{"compound": "CsHO", "space_group": "Cmc2_1, no. 36", "system": "biaxially strained by +1.5% in the (001) plane", "method": "evGW0@r²SCAN", "computed smallest direct gap [eV]": 6.431}
{"compound": "RuPb4P4", "space_group": "P1", "method": "MACE-MPA-0 (machine-learned potential)", "volume [Å³ per atom]": 25}
{"compound": "K2CuIrH6", "space_group": "P-3m1, no. 164", "system": "biaxially strained by +1% in the (0001) plane", "method": "DD-r²SCANH", "computed band gap [eV]": 4.5}
{"compound": "PbTiO3", "space_group": "Imma", "method": "DD-RSH-CAM", "computed band gap [eV]": 3.4}
{"compound": "CsGaSbH", "space_group": "P3m1, no. 156", "method": "PBE0-1/3", "computed band gap [eV]": 2.5}
{"compound": "Rb2WOCl5", "space_group": "I4mm, no. 107", "system": "uniaxial strain ε = -0.75% along [001]", "method": "DFT (r2SCAN)", "lattice constant a [Å]": 6.998, "lattice constant c [Å]": 9.918, "density [g/cm³]": 3.747, "mean distance to the nearest neighbour [Å]": 2.502, "shortest distance from O to its first shell of neighbours [Å]": 1.705, "longest distance from O to its first shell of neighbours [Å]": 1.705}
{"compound": "Hf2InC", "space_group": "R3m, no. 160", "method": "HSEsol", "computed band gap [eV]": 0.0, "experiment": "Hf2InC (211 MAX phase, P63/mmc): band gap 0 eV (a metal, no gap)"}
{"compound": "Nb5Mo3", "space_group": "P4/mmm, no. 123", "method": "hybrid DFT (HSE06)", "lowest optical phonon at the zone centre (negative if imaginary) [cm⁻¹]": 42.12}
{"compound": "HfTi3Zn2", "space_group": "P-3m1, no. 164", "system": "fixed HfTi3Al2 cell", "method": "PBEsol+SOC", "density of states within about 0.2 eV of the Fermi level [states/eV per atom]": 1.483, "largest spin moment on one atom [μB]": 0.419, "largest orbital moment on one atom, in size [μB]": 0.008}
{"compound": "CaMg5Se6", "space_group": "Cm, no. 8", "method": "DFT-PBEsol", "transverse speed of sound in a polycrystal [km/s]": 1.903, "elastic Debye temperature [K]": 212.1}
{"compound": "Sr2AsCl", "space_group": "R-3m, no. 166", "system": "biaxially strained by +1% in the (0001) plane", "method": "SevenNet-l3i5 (machine-learned potential)", "volume [Å³ per atom]": 32}
{"compound": "Zr3MnO", "space_group": "Pm-3m, no. 221", "method": "hybrid DFT (HSE06)", "remark": "without LO-TO splitting", "highest zone-center phonon [cm⁻¹]": 510}
{"compound": "SnSi3", "space_group": "P3m1, no. 156", "system": "uniaxial strain ε = -1% along [0001]", "method": "GW (G0W0 from r²SCAN)", "computed smallest direct gap [eV]": 0.689}
{"compound": "BaYCuS3", "space_group": "Cmcm, no. 63", "system": "under +3.38% shear between [001] and [010]", "method": "DFT (r2SCAN)", "remark": "without LO-TO splitting", "highest zone-center phonon [cm⁻¹]": 317}
{"compound": "Ag2ZrCl6", "space_group": "R-3, no. 148", "method": "DSH", "computed band gap [eV]": 5.5}
{"compound": "NaAsSe2", "space_group": "R-3m", "method": "mBEEF", "electron effective mass [electron masses]": 0.18}